Task: estimate the LDA result for GaNaSeTe (space group P-6m2, No. 187) (at the lattice parameters of InGaSeTe).
Answer: DOS near EF (about ±0.2 eV) 0.745 states/eV per atom

Task: estimate the GGA-PBEsol result for Ti5Te4 (space group I4/m).
Answer: ΔHf -0.7 eV per atom

Q: What does GGA-PBEsol give for Eu2GaAl3 (space group R-3m) (remark: doubtful)?
A: The DOS near EF (about ±0.2 eV) is 1.191 states/eV per atom and the spin polarization ratio near the Fermi energy is 64.34 %.

Q: What does PET-OMat-S (machine-learned potential) give for CrMoS6 (space group Fm-3m, No. 225)?
A: The atomic volume is 24 Å^3/atom.

Q: What does GGA-PBEsol give for N6Ti5Zr (space group C2/m, No. 12) (ε_[100] = +1.5%, uniaxial)?
A: The atomic volume is 10 Å^3/atom.

Task: estimate the GGA-PBE result for Ni3Pt5 (space group Cmm2, No. 35) ((100) biaxial strain, ε = +1%).
Answer: longest Ni bond length in the first coordination shell 2.879 Å and lattice strain Δd/d0 of the (100) planes -0.808 %

Q: What does PBE+U give for F5FeKNi (space group Imma, No. 74)?
A: The a-axis length is 6.323 Å, the cell length b is 7.358 Å and the cell length c is 10.71 Å.

Task: estimate the LDA result for Fe2O6PbSr (space group P4/mmm, No. 123) (at p = 2 GPa).
Answer: a-axis length 3.752 Å, cell length c 7.502 Å, density 7.901 g/cm^3, mean nearest-neighbour (NN) spacing 2.026 Å, min. Sr–1NN distance 2.637 Å and longest Sr bond length in the first coordination shell 2.653 Å